(101) face of α-cristobalite (SiO2) bearing 4.9 single silanols (≡Si–OH) per square nanometre, reaction O-B(OEt)2* + H2O → O-B(OH)(OEt)* + EtOH (co-reactant's ligand exchange; following O-H* + B(OEt)3 → O-B(OEt)2* + EtOH; the grafted B is bonded to one O of the surface), 1.63 nm² cell by HSE06-D3(BJ)//r2SCAN+rVV10 with a ωB97M-V cluster correction (remark: r2SCAN+rVV10 missed its lab check on barriers) → E(TS) − E(adsorbed reactants) 0.93 eV, E_TS relative to the separated reactants 0.21 eV, reverse barrier height measured from the adsorbed product state 0.75 eV, effective barrier with desorption included (largest climb from any state to a later one along the reaction path) 1.04 eV
clean GaAs(110) with its in-plane lattice constants changed by +1.5%, reaction AsH3(g) → AsH2* + H* (dissociative adsorption; AsH2 goes to the Ga atom and H to the As atom) at two bonded surface atoms (bare Ga and bare As), 1.39 nm² cell by HSE06-D3(BJ)//r2SCAN+rVV10 (remark: r2SCAN+rVV10 missed its lab check on barriers) → surface reaction barrier from the adsorbed reactant, E_act 1.20 eV, transition state energy with respect to the isolated reactants 0.36 eV, E_a,rev 1.31 eV
a-Si3N4 surface at coverages of 4.3 nm⁻² for NH2 and 4.3 nm⁻² for NH, etch step (*N)2(*NH)SiF + HF(g) + NH3(g) → (*N)(*NH)SiF2 + *NH + NH3(g) (HF breaking the Si-N back bond (to *N), with NH3 as the proton's relay), at the Si that starts bonded to F at 1.61, N at 1.70, N at 1.78 and N at 1.82 Å, whose 1.78 Å bond breaks, 1.16 nm² cell by HSE06-D3(BJ)//r2SCAN+rVV10 (remark: r2SCAN+rVV10 missed its lab check on barriers; a higher saddle may lie on the way; its edge-sharing tetrahedra may be unusually reactive; one patch of a glass that a learned potential made; one site of one small amorphous model; other bonds change too; the saddle covers only part of the step; the surface is metastable, as it has a lower form) → activation energy relative to an intermediate 2.16 eV, barrier height relative to the separated reactants -0.20 eV, energy barrier for the reverse reaction, starting from an intermediate 1.66 eV
clean Ge(111)-2×2 with adatoms, reaction In(CH3)3(g) → In(CH3)2* + CH3* (dissociative adsorption; In(CH3)2 goes to the Ge rest atom and CH3 to the Ge adatom) at an adatom and the nearest rest atom (bare Ge and bare Ge), 1.66 nm² cell by rev-vdW-DF2//r2SCAN+rVV10 (remark: r2SCAN+rVV10 missed its lab check on barriers) → surface reaction barrier from the adsorbed reactant, E_act 0.19 eV, transition state energy with respect to the isolated reactants -0.57 eV, E_a,rev 0.83 eV